Simulation summary

## trimethylsilylated α-cristobalite SiO2(101) (2.4 OSiMe3/nm², 2.4 OH/nm²), band of the C-H stretch of CH3 bonded to Si (one mode per cell) at the reacting site after the step O-H* + HfCl4 → O-HfCl3* + HCl, 1.6 nm² cell
rev-vdW-DF2 results
remark: such values missed their lab check in r2SCAN+rVV10; one of several forms of this termination; the product may have lower forms
harmonic vibrational frequency: 3005 cm^-1